Cl-covered Si(001)-2×1 with rebonded SB steps, reaction H2(g) + Cl* → H* + HCl(g) (exchange with a surface group; the two bonds swap partners) at a surface Si atom that is rebonded to a step, 4.73 nm² cell by ωB97M-V//r²SCAN+rVV10 with a CCSD(T) cluster correction (remark: not checked against measurements) → transition-state energy relative to the adsorbed state 2.19 eV, TS energy vs. separated reactants 2.06 eV, energy barrier of the reverse surface reaction, from adsorbed products 1.35 eV